{"compound": "one adsorbed Ir atom on an Ni(111) substrate", "method": "RPBE", "shortest adatom–Ni bond length at the global-minimum site [Å]": 2.34, "vertical adatom height in the most favourable adsorption site, referenced to the clean surface's outermost atom [Å]": 1.81, "Bader charge at the most stable site [e]": -0.31, "abs(μ_spin) on the adatom (Hirshfeld, lowest site) [Bohr magnetons]": 1.59, "relative energy of the hcp site with respect to the fcc site [eV]": -0.007}